First-principles data

- amorphous InGaZnO₄ with a low mass density of 5.53 g cm⁻³, O atom (bonded to 1 In and 2 Ga; 2.72 Å from the defect) at interstitial H (charge -1; as H on metal; nearest metals Ga at 1.6 Å, Zn at 1.7 Å, Ga at 3.1 Å, Ga at 3.1 Å and Ga at 3.1 Å): LAK on r²SCAN geometries (remark: such values missed their lab check; a learned potential made the glass; usually not the lowest form at this charge) quadrupole coupling C_Q of ¹⁷O 5.30 MHz